* orthorhombic AlBN$_2$ (Pmma, no. 51): r²SCAN (remark: doubtful) hole effective mass (harmonic mean over directions) 1.913 m₀
* Li4Mg (C2/m): MEAM (force field) volume 21 A^3/atom
* AlMn (Pm-3m): MACE-MPA-0 (machine-learned potential) (remark: not the ground state) volume 13 A^3/atom
* Ni4GeSi (Pmmn), -1.6% uniaxial strain along [010]: PBE volume 11 A^3/atom
* B2 silver chloride: LDA (remark: doubtful: it includes the strain energy of another functional's geometry) energy relative to the rock-salt phase 124.6 meV per atom
* silver subfluoride (Ag2F) (P-3m1): PBE unit-cell edge length a 3.045 Å, lattice constant c 5.779 Å, density 8.400 g/cm3, mean NN distance 2.502 Å; vs measured: a = 3.002, c = 5.701 Å (trigonal (C6)), density = 8.57 g/cm³
* hexagonal ordered WS$_{0.5}$Se$_{1.5}$ (P-6m2, no. 187): LDA (remark: doubtful: it includes the strain energy of another functional's geometry) energy per atom referenced to the P-3m1-ordered phase with 20% unlike pairs 1.876 meV per atom
* orthorhombic Cd$_3$PbS$_4$ (Cmmm, no. 65): PET-OMat-S (machine-learned potential) volume 22 A^3/atom
* WO3 (Pm-3m): r²SCAN computed minimum direct band gap 2.035 eV; vs measured: WO3 (P21/c): smallest direct gap = 3.5 eV (direct optical gap, photoelectrochemical)
* Tl3AsS3 (R3m), +2% biaxial strain in the (11-20) plane: PBEsol average electron effective mass 0.34 m₀
* InGaAlN3 (Cmc21), at 5 GPa: PBEsol unit-cell edge length a 3.226 Å, unit-cell edge length b 16.92 Å, lattice constant c 5.259 Å, density 5.865 g/cm3, mean NN distance 1.919 Å, min. Al–1NN distance 1.862 Å
* monoclinic lithium tetrachlorogallate (LiGaCl$_4$) (C2/m, no. 12), -3% uniaxial strain along [010]: PET-OMat-S+D3(BJ) (machine-learned potential) E$_{strained}$ − E$_{unstrained}$ 3.972 meV per atom, uniaxial stress (tension positive) -2.092 GPa
* 3C-silicon carbide, -2% biaxial strain in the (001) plane: PBE0@PBE computed minimum direct band gap 6.392 eV; vs measured: unstrained SiC (3C, F-43m): smallest direct gap = 6.0 eV (298 K)
* MoSSe, sheet: SCAN (remark: doubtful) conduction band minimum below the vacuum level 4.1 eV
* rhombohedral Li$_7$TaO$_6$ (R3, no. 146), -0.5% uniaxial strain along [0001]: LDA volume 9 A^3/atom
* hexagonal Ti$_2$GaP$_3$ (P-6m2, no. 187): PET-OMat-S (machine-learned potential) (remark: without LO-TO splitting) highest Γ-point phonon frequency 343 1/cm
* Co3Ni5Si3Ge (Pm), +2.25% shear strain between [001] and [100]: PBE density of states N(E) averaged over approximately E$_F$ ± 0.4 eV 0.629 states/eV per atom
* C14 ScFe$_2$ (P6$_3$/mmc, no. 194), +2% biaxial strain in the (0001) plane: PBEsol lattice strain Δd/d$_0$ of the (0001) planes -1.278 %
* monoclinic MoReS$_2$Se$_2$ (Cm, no. 8), -2.4% uniaxial strain along [010]: PBE+D3(BJ) unit-cell edge length b 3.095 Å
* AlInGa2S6 (R3), shear strain of +5.4% between the [0001] and [1-100] directions: GW (G0W0 from PBE) computed minimum direct band gap 1.985 eV
* hexagonal ScFeGe (P-62m, no. 189), +0.8% uniaxial strain along [0001]: PBE volume 16 A^3/atom
* orthorhombic ordered Si$_{0.5}$Ge$_{0.5}$ (Ama2, no. 40), +2% uniaxial strain along [010], other dimensions held: GFN1-xTB (tight binding) E$_{strained}$ − E$_{unstrained}$ 3.227 meV per atom, uniaxial stress (tension positive) 2.218 GPa
* orthorhombic VNCl (Cmmm, no. 65), at 6 GPa: optB86b-vdW density of states N(E) averaged over approximately E$_F$ ± 0.2 eV 0.396 states/eV per atom, DOS spin polarization near E$_F$ 50.56 %, maximum local spin moment 0.824 Bohr magnetons
* rhombohedral In$_5$Sb$_4$Bi (R3m, no. 160), +1.6% biaxial strain in the (0001) plane: PBEsol E$_{strained}$ − E$_{unstrained}$ 4.564 meV per atom, average in-plane normal stress (+ tensile, − compressive) 1.265 GPa